Calculated properties

With r2SCAN+U+rVV10, we obtain for CrF₄In₂ (P2/m, monoclinic) a density of states at the Fermi level of 0.12 per eV per atom. With r2SCAN, we obtain for La5Co2In (Immm) a density of states at the Fermi level of 1.02 per eV per atom. Calculations on AsCHf₂ (P6₃/mmc, hexagonal) with r2SCAN yield a density of states at the Fermi level of 0.46 per eV per atom. With r2SCAN, we obtain for AlB2-type gadolinium disilicide a density of states at the Fermi level of 0.34 per eV per atom. Calculations on AuCuO₂ (C2/m, monoclinic) with r2SCAN yield a density of states at the Fermi level of 0.47 per eV per atom. With r2SCAN, we obtain for AuGe₃La₂ (Imm2, orthorhombic) a density of states at the Fermi level of 0.55 per eV per atom. Calculations on Mo2C (P-31m) with r2SCAN yield a density of states at the Fermi level of 0.64 per eV per atom. With r2SCAN, we obtain for Ca₈Si₁₁ (Imm2, orthorhombic) a density of states at the Fermi level of 0.39 per eV per atom.